compound & symmetry & case & theory & QTAIM atomic charge of Zn in the ground state [e] & defect-induced change in the Bader charge on zinc [e] \\
\hline
wurtzite zinc monoxide & P6₃mc, #186 & Sn dopant on a Zn site paired with an O vacancy defect, charge +2, atom: Zn with 3 O at 1.90 to 1.92 Å, 2.2 Å from the defect & r2SCAN & 1.17 & -0.10 \\
indium gallium zinc oxide & P2/m, #10 & Zn on the In site, Ga and Zn ordered in rows, charge -1, on the In site with 6 O at 2.15 to 2.21 Å, atom: Zn with 6 O at 2.09 to 2.22 Å, part of the defect & r2SCAN & 1.36 & 0.03 \\